First-principles data

Task: estimate the DFT-PBE result for B4VY in Pbam.
Answer: cell volume per atom 10.0 Å³/atom